| Crystal | Symmetry | Case | Method | Remark | Result |
|---|---|---|---|---|---|
| Sc-rich (2 1 0) antiphase boundary with displacement vector 1/2[1 -1 1] in CsCl-type ScAl | - | - | r2SCAN | without spin, though a magnetic state lies lower | largest interstitial void radius (void center to nearest nucleus) 2.00 Å |
| In-Ga-Zn oxide (amorphous, 2:2:1 metal atomic ratio) | - | O atom (bonded to 3 In and 1 Zn; 3.22 Å from the defect) at interstitial H (charge -1; as H on metal; nearest metals Ga at 1.8 Å, Zn at 1.9 Å, In at 2.0 Å, Ga at 3.3 Å and Zn at 3.7 Å) | LAK on r2SCAN geometries | such values missed their lab check; a learned potential made the glass; usually not the lowest form at this charge | C_Q(¹⁷O) -1.97 MHz |
| gaseous HfOF | - | name: fluorooxohafnium | ωB97X-D3(BJ) | - | q_Hirshfeld(Hf) 0.79 e; q_Hirshfeld(O) -0.50 e; q_Hirshfeld(F) -0.29 e; Hirshfeld spin density on Hf 0.99; Hirshfeld spin density on O 0.00; Hirshfeld spin density on F 0.01 |
| gaseous As(CF3)3 | - | name: tris(trifluoromethyl)arsine | binary-encounter-Bethe (BEB) theory on Hartree-Fock orbitals with an ωB97M-V threshold | not checked against measurements | total electron ionization (EI) cross-section maximum 14.6 Å²; electron energy E_max at peak ionization cross section 119 eV |
| a-Al2O3 with an OH site density of 7.2 sites/nm² | - | reaction O-H* + BuCHCH2 → O-(BuCHCH2·H)* (BuCHCH2 = 1-hexene), slab cell with a surface area of 1.11 nm² | HSE06-D3(BJ)//r2SCAN+rVV10 | r2SCAN+rVV10 missed its lab check on barriers; one patch of a glass that a learned potential made; the slab has a lower form | ΔE‡ (from the adsorbed state) 1.71 eV; ΔETS (vs. separated reactants) 0.86 eV |
| tetragonal (P42/nmc) HfO2 with Sn on 25% of the cation sites | - | stress-free, one quasi-random Hf24Sn8O64 cell | HSE06 | the same calculation in r2SCAN+rVV10 missed its lab check; the tetragonal cell is distorted, and is tetragonal only on average | ⟨ε^S⟩, static relative permittivity 35.9; lowest principal static dielectric constant at constant strain 15.9; intermediate principal low-frequency dielectric constant at constant strain, ionic plus electronic 35.3; largest principal static dielectric constant at fixed strain 56.5 |
| beta-gallium sesquioxide | C2/m, no. 12 | nitrogen–vacancy complex (N_{O}–V_{O}), q = +2, S = 1/2, 4-fold and 3-fold coordinated O sites with mean Ga–O distances of 2.01 and 1.87 Å, approximate C1 symmetry | HSE06 | - | total gallium spin population -0.01 electrons; total nitrogen spin population 0.88 electrons; total oxygen spin population 0.13 electrons |
| Pca2₁ Hf0.5Zr0.5O2 with 3.12% Al on cation sites and 1.56% F on anion sites | - | relaxed lattice parameters and positions (zero stress), one Zr16Hf15AlO63F SQS, no configurational averaging | r2SCAN+rVV10 | - | average Bader charge per Al atom 2.61 e; average Bader charge per Hf atom 2.73 e; average Bader charge per Zr atom 2.69 e; average Bader charge per O atom -1.36 e; average Bader charge per F atom -0.87 e |
| ZrO2:Si (polar orthorhombic, Pca2_1) with Si on 6.25% of cation sites and 3.12% of O sites vacant, the vacancies uncompensated | - | cell relaxed to zero stress, single Zr30Si2O62 SQS, all units switched together through Pbcm, oxygen penetrating the cation planes | HSE06 on r2SCAN+rVV10 geometries | not checked against measurements | transition-state energy for polarization switching, relative to the initial polar state 201.7 meV per formula unit |
| HfZrO4 | Pc | Mn on Hf's site, net spin 3 μB at charge 0 and 4 μB at charge -1 | DD-r2SCAN | - | acceptor ionization energy (0/-) 2.08 eV; charge-state transition level (0/-) under the CBM 4.25 eV |
| an N dangling bond (backed by two Si and one Ga) near the interface of Si3N4 on the polar faces of GaN | - | 1.1 Å into the amorphous Si3N4 from interface 1, the Ga face, (0001), of GaN against Si3N4 | HSE06 | one site in one model; shallow levels aren't counted | lowest-energy charge state with the Fermi level at the GaN valence band edge 1 e; thermodynamically stable charge state at EF = E_CBM in GaN -1 e |
| clean Si(100)-p(2×2) surface with asymmetric dimers | - | F atom (bonded to Ta, and to Si of the surface) of intact adsorbed TaF5, adsorbed at a surface density of 0.85 × 10¹⁴ per cm² | r2SCAN+rVV10 | partly dissociated, with a bond stretched by over 18% | fluorine–tantalum bond length 2.33 Å; length of the F-Si bond to the substrate 1.71 Å; Δz above the uppermost heavy atom of the adsorbate-free surface 1.3 Å |
| pristine TiN(100) | - | reaction WCl5 → WCl4* + Cl*, 10 Pa gas pressure, 1.16 nm² cell | transition-state theory on optB88-vdW//r2SCAN+rVV10 | r2SCAN+rVV10 missed its lab check on sticking probabilities | Arrhenius activation energy of the reaction from the adsorbed state at 250 °C 0.87 eV; decadic logarithm of the rate coefficient in s⁻¹ for reaction out of the adsorbed state at 250 °C 4.5; log10(k_rev/s⁻¹) at 250 °C 3.1; log₁₀ of the forward reaction rate per surface site (s⁻¹) at 250 °C, back reaction ignored 3.9 |
| Mo/N-terminated β-Mo2N(001) with adsorbed MoO(NH2)Cl2 | - | - | rev-vdW-DF2 | - | intra-adsorbate N–H bond length 1.02 Å; intra-adsorbate Mo–O bond length 1.82 Å |
| H3PO4-mediated Ge–O bond scission in the GeO2 model cluster GeCl3-OGeH3 in water | - | 3 extra explicit H2O, [etchant] = 1 M, associative pathway | PBE0-D3(BJ)/SMD//B3LYP-D4 | this method missed its lab check | relative free energy of the product complex (PC) at 25 °C, with the sum of the isolated reactants set to zero 27.6 kJ mol⁻¹ |
| the gas-phase ion-pair formation e⁻ + GeH2(PH3) → GeH2⁻ + PH3⁺ + e⁻ | - | - | ωB97M-V//ωB97X-D3(BJ) | not checked against measurements | 0 K thermochemical threshold energy 9.59 eV |
| reaction Ru(PhEt)(chd)* → Ru(cyclo[CH2CHCHCHCHCH])(PhEt)* + H* on Ru(0001) precovered with 7.5 NH per nm² | - | 1.59 nm² cell, PhEt: ethylbenzene, chd: 1,3-cyclohexadiene | RPBE//rev-vdW-DF2 | the reactant is unbound in this method, so this means little | barrier height from the adsorbed reactant to the transition state 1.41 eV |
| amorphous In-Ga-Zn oxide (In:Ga:Zn = 1:3:6) | - | Ga atom (neighbours O at 1.79, 1.81, 1.86 and 1.92 Å; nearest metal Zn at 2.86 Å; 4.04 Å from the defect) at an O vacancy (charge +1; the missing O was bonded to 1 Ga and 3 Zn; nearest metals Ga at 1.8 Å, Zn at 1.9 Å, Zn at 2.1 Å, Zn at 2.6 Å and Zn at 3.3 Å) | LAK on r2SCAN geometries | not checked against measurements; a learned potential made the glass; the isotropic part lacks core polarization; this form is never the stable one in HSE06 | isotropic hyperfine coupling a_iso of gallium-69 23.2 MHz; principal value of A(⁶⁹Ga) with the smallest magnitude 21.5 MHz; intermediate-magnitude principal value of the ⁶⁹Ga hyperfine tensor 21.6 MHz; largest-magnitude principal component of the gallium-69 hyperfine interaction 26.3 MHz |
| aqueous conversion of [Ti(C6H5O7)(OH)3]²⁻ (distorted octahedral, singlet, ligand bound by 1 alcohol O and 2 carboxyl O, protonated at carboxyl O) to [Ti(C6H5O7)(OH)3]²⁻ (octahedral, singlet, ligand bound by 1 alcohol OH and 2 carboxyl O, protonated at coordinated alcohol O) | - | ligand, in any protonation state: citrate | ωB97M-V/SMD//B3LYP-D4 with no outer waters | not checked against measurements | ΔG⦵ at 25 °C 4.3 kJ mol⁻¹ |
| beta-trisilicon tetranitride | - | substitutional iridium impurity at the silicon site, global-minimum configuration found for each charge state | DD-r2SCAN | not checked against measurements | lowest eigenvalue of the elastic dipole tensor in charge state +1, with the Fermi level at the VBM (positive for lattice expansion) 2.9 eV; second-largest principal value of the elastic dipole tensor Pij at q = +1 with the Fermi level at the valence band edge (positive sign for expansion) 13.0 eV; P_max(q = +1, EF = E_VBM), largest eigenvalue of the elastic dipole tensor (positive = expansion) 13.3 eV |
| adlayer of tmeda on Si-terminated NiSi2(111) | - | 1.54 nm² cell, tmeda: tetramethylethylenediamine | r2SCAN+rVV10//rev-vdW-DF2 | not checked against measurements | average chemisorption or physisorption energy per adsorbate at 0.7 per nm², negative if bound -1.79 eV; average chemisorption or physisorption energy per adsorbate at 1.3 per nm², negative if bound -1.59 eV; average chemisorption or physisorption energy per adsorbate at 2.6 per nm², negative if bound -1.37 eV |
| AlN (wurtzite), Zn content 12.5% and Ge content 12.5% of cation sites | - | σ = 0, monodomain, single SQS configuration, Al36Zn6Ge6N48 | LDA | the same calculation in r2SCAN+rVV10 missed its lab check | piezoelectric coefficient d33 4.9 pm/V; piezoelectric coefficient d31 -2.2 pm/V; piezoelectric coefficient d15 -3.7 pm/V; effective thin-film piezoelectric constant d33,f, clamped in plane, along c 3.62 pm/V |
| dissociation of adsorbed WOI3 into WI3* and O* on Si-terminated t-WSi2(112) (tetragonal) | - | - | optB88-vdW//rev-vdW-DF2 | this method puts whole depositions too far uphill; the surface itself rearranges | reaction energy for separately adsorbed reactants and products -0.91 eV |
| an N dangling bond (backed by two Si) near the interface of Si4O5N2 on Si(001) | - | 3.7 Å into the amorphous Si4O5N2 from interface 2, total charge 0, reaction: N-H + H′2 → N-H′ + HH′ | RPBE | one path at one site in one model; not checked against measurements | forward reaction barrier 3.29 eV; reverse barrier 3.02 eV; energy difference between final and initial states, E_f − Ei 0.27 eV |
| reaction Co(Me-amd)* → Co* + Me-amd* on Al/Co-terminated CoAl(110) | - | Me-amd: N,N'-dimethylacetamidinate | rev-vdW-DF2 | the program warned about an electronic state | dTS(Co-N), breaking bond 2.44 Å; ν‡ (magnitude of the imaginary frequency, fixed slab) 51 cm⁻¹; net atomic Bader charges summed over the adsorbate in the transition state -0.95 e; ΔZPE‡ (forward) 0.01 eV |
| AlN (wurtzite), Mg content 16.7% and Si content 16.7% of cation sites | - | film orientation (0001), -2% biaxial strain, Al32Mg8Si8N48 simulation cell, one quasi-random structure | r2SCAN | the same calculation in r2SCAN+rVV10 missed its lab check | kt² 3.3 % |
| regular indium–oxygen bond near the interface of amorphous SiO2 deposited on amorphous InGaZnO4 (model 2) | - | 0.4 Å into the amorphous SiO2 from interface 1, total charge 0, reaction: among the atoms of In-O + HCl, a step that breaks In-O, In-O and In-O and forms In-O, In-O, In-Cl and Zn-O | r2SCAN+rVV10 | one path at one site in one model; a more direct path may be much lower; an end point may not be fully relaxed; may include a change elsewhere in the stack; not checked against measurements | forward reaction barrier 0.57 eV; reverse barrier 0.52 eV |
| gas-phase electron-impact dissociative ionization ReO2F2 + e⁻ → O⁺ + ReOF2 + 2e⁻ | - | - | B2GP-PLYP-D3(BJ)//ωB97X-D3(BJ) | not checked against measurements | 0 K thermochemical threshold energy 19.47 eV |
| vacuum-separated HfO2 (011) slab containing 7 cation planes and constructed from the antipolar orthorhombic structure (space group Pbca) | - | indexed with a = 10.0 Å, b = 5.2 Å, c = 5.0 Å, no adsorbates | r2SCAN+rVV10 | not checked against measurements | vertical distance from cation layer 1 to cation layer 2, counted from the surface and averaged over the upper and lower faces 1.619 Å; vertical distance from cation layer 2 to cation layer 3, counted from the surface and averaged over the upper and lower faces 1.874 Å; vertical distance from cation layer 3 to cation layer 4, counted from the surface and averaged over the upper and lower faces 1.812 Å |
| (Y_Hf, V_O) defect pair at the 180° domain wall parallel to (100) in the polar orthorhombic Pca2₁ phase of Hf0.5Zr0.5O2 | - | tetragonal pattern: kept, polar layers: in register, cation order: alternating planes along c, defect charge: +1, positions in nonpolar parent cell: (0, 0, 0) and (0.25, -0.25, 0.25), O site coordination: 3, wall area per defect: 51 Å² | r2SCAN+rVV10 | the defect changes its form as the wall passes | smallest Y bond length, most stable domain-wall configuration 2.20 Å; Bader charge of Y at its most stable site at the domain wall 2.24 e; minimum Y bond length in the lower-energy domain 2.10 Å; Bader charge on Y in the energetically favored domain 2.22 e |
| gold dialuminide (AuAl2) | Fm-3m, no. 225 | fluorite structure, uniaxial tension along [111], all other stress components relaxed | r2SCAN | - | ΔV/V0 at 1% tensile strain 0.4 %; ΔV/V0 at 2.5% tensile strain 0.9 %; ΔV/V0 at 5% tensile strain 1.9 %; ΔV/V0 at 7.5% tensile strain 3.0 %; ΔV/V0 at 10% tensile strain 4.0 %; ΔV/V0 at 12.5% tensile strain 5.1 % |
| C40 NbSi2 | P6222 | - | r2SCAN with spin–orbit coupling | not checked against measurements | (ρ₀λ)_a, constant mean free path 20.2 ×10⁻¹⁶ Ω m²; ρλ along the c axis at constant λ 20.2 ×10⁻¹⁶ Ω m²; directionally averaged resistivity–mean free path product, constant-λ approximation 20.2 ×10⁻¹⁶ Ω m² |